First-principles data

HSE06+D3(BJ) predicts that Ta2PTe7I2 [P1] (far pair) has a theoretical energy separation between the highest filled and lowest empty states of 0.224 eV.
r²SCAN+rVV10 gives a neutral Al vacancy (site 1 of 5) in Mo2CoAl9 [P1] (36-atom cell) a DOS within ~0.4 eV of E<sub>F</sub> of 0.471 states/eV per atom.
LDA gives the (001) surface of CeO [Fm-3m] (12.3 Å film) a DOS within ~0.2 eV of E<sub>F</sub> of 2.725 states/eV per atom.
r²SCAN predicts that neutral Sn<sub>i</sub> in monoclinic Pb<sub>6</sub>Sn<sub>2</sub>Se<sub>7</sub>Te [Pm, monoclinic] (calculated in a cell of 32 atoms) (remark: doubtful: the result may have an error that comes from the set-up or the analysis) has a greatest distance moved by any host atom of 2.730 angstrom.
r²SCAN predicts that cubic Nb<sub>3</sub>Mo<sub>5</sub> [Im-3m, cubic] has a unit cell dimension a of 6.401 angstrom.
MS0 gives the (100) facet of tetragonal HfNbAu [P4/nmm, tetragonal] (film 8.5 angstroms in thickness) an E<sub>vac</sub> − E<sub>F</sub> of 3.76 eV.
LDA predicts that the (11-20) facet of hexagonal Cr<sub>3</sub>N [P6<sub>3</sub>22, hexagonal] (film 11.5 angstroms in thickness) has a theoretical E<sub>gap</sub> of 0.00 eV.
rVV10 predicts that rhombohedral Li<sub>2</sub>SeI<sub>6</sub> [R-3, rhombohedral] has an atomic volume of 33.2 A^3/atom.
optPBE-vdW gives triclinic In<sub>2</sub>Ta<sub>2</sub>CO<sub>7</sub> [P-1, triclinic] (two solute atoms near each other) a theoretical largest eigenvalue gap in the neighborhood of the Fermi level of 1.794 eV and a theoretical energy separation between the highest filled and lowest empty states of 1.794 eV.
r²SCAN+SOC gives CmCl3 [P63/m] a largest on-site spin moment of 6.553 Bohr magnetons and a highest atom-resolved orbital moment m<sub>L</sub> in absolute value of 0.194 Bohr magnetons.
GGA-PBEsol gives orthorhombic Ti<sub>7</sub>AgC<sub>8</sub> [Fmmm, orthorhombic] (two solute atoms near each other) a DOS within ~0.4 eV of E<sub>F</sub> of 0.280 states/eV per atom and an E<sub>int</sub> of the pair (< 0 for attraction) of -0.105 eV.
WC+SOC predicts that the (110) facet of tetragonal HfZr<sub>2</sub>Cu [P4/mmm, tetragonal] (film 11.1 angstroms in thickness) has an E<sub>vac</sub> − E<sub>F</sub> of 3.85 eV.